Simulation summary

Y6ScGaN8 [R-3m], neutral Y interstitial, 48-atom cell, from the pure elements by PET-OMat-S (machine-learned potential) -> formation energy 5.77 eV
Co2AsTe2 [P6_3/mmc, No. 194], sheet, 1-layer-thick film by r2SCAN+D3(BJ) -> cleavage energy 0.48 J/m²
Hf4CN3 [P-3m1] by MACE-MPA-0 (machine-learned potential) -> shear modulus (Hill average) 144.0 GPa, Young's modulus (Hill average) 366.2 GPa, elastic constant C11 494.9 GPa, elastic constant C12 186.1 GPa, elastic constant C13 129.1 GPa, elastic constant C33 531.6 GPa
Yb2SnGe2 [P4/mbm, No. 127], aluminum at the germanium position, 1 out of 12 by GGA-PBEsol (remark: doubtful: the average over energy may be far from the value at the Fermi level itself, and can even change the other way) -> density of states within about 0.4 eV of the Fermi level 4.075 states/eV per atom